When near-surface outward diffusion of atomic C in the Al-terminated Al3Ta(110) slab (1.4 C atoms/nm², from the lowest-energy site at a depth of 2.15–5 Å to the lowest-energy site within 2.15 Å below the surface) is calculated with RPBE on rescaled rev-vdW-DF2 geometries (remark: not checked against measurements; a whole plane shifted sideways, so it may depend on the slab's size; a lower route may have been missed), the ZPE-uncorrected overall barrier is 2.18 eV.